Computed values

MgAl2O4 (space group #160) was studied in a learned potential, which relaxed it where DFT didn't, where its MLIP-optimized volume equals 9.28 Å³/atom, its formation energy E_f from a purely MLIP-based relaxation equals -3.379 eV atom⁻¹ and its energy above hull after MLIP-only relaxation equals 49 meV/atom.

Within r²SCAN+rVV10, InTaS3I (space group #11) is found to have a formation energy per atom of -0.84 eV atom⁻¹.

Within r²SCAN+D4, HS2O3Cl3 (space group #1) is found to have a computed band gap of 2.78 eV.

Y3Mn4ZnGa (space group #12) was studied in r²SCAN+rVV10, where its energy change from FM to the most stable non-FM ordering equals -96 meV per magnetic atom.

AgLa2O4 (space group #139) was studied in HSE06, where its computed band gap equals 0.00 eV.

rhombohedral CsGeI3 (start: r²SCAN) was studied in GW (G₀W₀@r²SCAN), where its computed band gap equals 1.43 eV. As measured, CsGeI3 (R3m) has a band gap of 1.53 eV.

Na2FeOS (space group #123) was studied in r²SCAN, where its volume equals 15.2 Å³/atom.

Within HSE06, RbLuW2O8 (space group #148) is found to have a computed smallest valence-to-conduction band separation at the same k-point of 6.59 eV, a mass density of 5.14 g cm⁻³ and an energy above the convex hull of competing phases of 37 meV/atom.

RbMn4As3 (space group #123) was studied in HSE06, where its computed band gap equals 1.17 eV.

Within r²SCAN, ThCo2Ge2 (space group #139) is found to have a volume of 16.7 Å³/atom.

Ti3B4C (space group #166) was studied in GGA-PBE, where its elastic shear modulus equals 236 GPa and its Young modulus equals 539 GPa.

Pd3S4Cl2 (space group #12) was studied in r²SCAN+rVV10, where its mass density equals 4.73 g cm⁻³ and its cohesive energy E_c equals 3.60 eV atom⁻¹.

Ra2TiMoO6 (space group #139) was studied in r²SCAN+U, where its elastic shear modulus equals 96 GPa and its Young modulus equals 241 GPa.

Rb2Os3O13 (space group #5) was studied in r²SCAN, where its volume equals 20.0 Å³/atom.

Within HSE06, Cu4SiP8 (space group I41/a) is found to have a formation energy per atom of -0.21 eV atom⁻¹.

Within r²SCAN, Ru2B9N9 (space group #160) is found to have a mass density of 5.23 g cm⁻³, an energy above the convex hull of competing phases of 194 meV/atom, a cohesive energy E_c of 6.62 eV atom⁻¹ and a density of states at the Fermi level of 0.14 per eV per atom.